First-principles data

Sr2NdTaO6 [P21/c] | r²SCAN | electric field gradient V_zz at Sr: -5.20 ×10²¹ V/m² | strontium electric field gradient (EFG) asymmetry parameter: 0.18 | magnitude of the Sr quadrupole coupling constant: 38.4 MHz | frequency of the uppermost Sr NQR line: 6.38 MHz | electric field gradient V_zz at Ta: 4.87 ×10²¹ V/m² | tantalum electric field gradient (EFG) asymmetry parameter: 0.77
CaGa4Y [I-4m2] | r²SCAN | ratio of absorption cross-section to particle volume for a small sphere suspended in water at wavelengths of 400 to 700 nm: 16 μm²/μm³ | ratio of absorption cross-section to particle volume for a small sphere suspended in water at wavelengths of 700 to 1350 nm: 8.8 μm²/μm³
In12Pt7Sr2 [P-6] | r²SCAN | maximum ρλ over the transport axes: 37.5 ×10⁻¹⁶ Ω m²
Al4BaCo [Pmma] | r²SCAN | maximum ρλ over the transport axes: 28.9 ×10⁻¹⁶ Ω m²